Calculated properties

Task: estimate the vdW-DF2 result for Pb substituting for Ca (6-fold site) in Ca5Ir3O12 (P-62m) (1 in 10).
Answer: density of states within about 0.4 eV of the Fermi energy 0.512 states/eV per atom

Task: estimate the HSE06 result for Ga substituting for Si (Ga_Si) (site 5 of 5) in triclinic CaSi2O5 (P-1, triclinic) (site fraction 1/8).
Answer: lattice parameter a 6.584 angstrom, unit-cell parameter b 7.243 angstrom, lattice parameter c 7.667 angstrom, mean distance between the dopant and its 4 nearest neighbours 1.829 angstrom and volume change per atom 2.272 %

Task: estimate the LDA result for a neutral vacant S site (Va_S) (site 3 of 3) in orthorhombic Mo2S3Te (Pmc2_1, orthorhombic) (24 atoms per supercell, pure elements as reference) (remark: doubtful: it includes the strain energy of another functional's geometry).
Answer: ΔE_f 3.56 eV

Q: What does BLYP+D3 give for the (100) surface of Cd2STe (Pmn21) (10.9 Å film)?
A: The calculated minimum direct band gap is 1.526 eV.